Simulation summary

When Sc4S(01-15) surface in R-3m (top layer Sc, then Sc2S) is calculated with DFT-r2SCAN, the work function φ is 3.63 eV.
We ran DFT-r2SCAN on MgBeSi2P4(101) surface in I-4 (top layer P, then Be, from the bulk band edges) and found that its electron affinity (EA) is 4.54 eV.
We ran DFT-r2SCAN on ZnSn2O5(001) surface in Cmcm (top layer half a layer of ZnO, then O, from the bulk band edges) and found that its ionization energy is 7.09 eV.
We ran r2SCAN with HSE06 band edges on F on O's site in AlAsO4 in P3121 (site 6c at 0.11 0.7 0.28) and found that its 0–0 transition energy for hole capture starting from charge state 0 is 3.44 eV, its Franck–Condon shift for hole capture at charge 0 is 2.15 eV, its mean phonon energy Eph for capture of a hole by the 0 charge state is 47 meV, its Huang–Rhys factor (lower bound) for hole capture in the 0 charge state is 45.6, its classical barrier height Eb for nonradiative h⁺ capture at q = 0 is 0.19 eV and its emission maximum assuming radiative hole capture by a center of charge 0 is 1.29 eV.
When HoMgIn(11-21) surface in P-62m (top layer 2 In, then 2 Ho) is calculated with DFT-r2SCAN, the work function φ is 4.00 eV.
When Ni4TiGeO8(100) surface in F-43m (top layer half a layer of Ni2O4, then Ti, from the bulk band edges) is calculated with DFT-HSE06, the electron affinity (EA) is 3.95 eV.
We ran DFT-r2SCAN on Rb5InPb8(01-12) surface in R-3m (top layer RbPb, then Rb) and found that its surface energy γ is 0.21 J/m^2.
We ran DFT-r2SCAN on MgAg2In(110) surface in Fm-3m (top layer MgAg2In, then MgAg2In) and found that its work function φ is 4.29 eV.